{"formula": "P42/mnm phase of SnO2 in which fluorine substitutes for 1.56% of the oxygen atoms (8.6×10²⁰ dopants per cm³)", "case": "periodic array of neutral dopants, at the undoped r2SCAN lattice, no spin-orbit coupling", "xc": "HSE06 on r2SCAN geometries", "remark": "not checked against measurements", "number of free electrons per dopant": 1, "computed band gap of the undoped host [eV]": 2.827}
{"formula": "amorphous mixed oxide of indium, gallium and zinc in the atomic proportions 4:2:3", "case": "In atom (bonded to 5 O; to 6 O without the defect; 2.44 Å from the defect) at interstitial H (charge +1; as a hydroxyl; nearest metals Zn at 2.3 Å, In at 2.4 Å, Ga at 2.5 Å, Zn at 2.7 Å and In at 3.0 Å)", "xc": "LAK on r2SCAN geometries", "remark": "such values missed their lab check, which had only other elements; a learned potential made the glass; includes a lasting rearrangement of the glass", "quadrupole coupling C_Q of ¹¹⁵In [MHz]": -260}